{"formula": "CoSi3P3", "sg": "P21", "xc": "DFT (PBE)", "magnetic moment [μ_B/atom]": 0.0}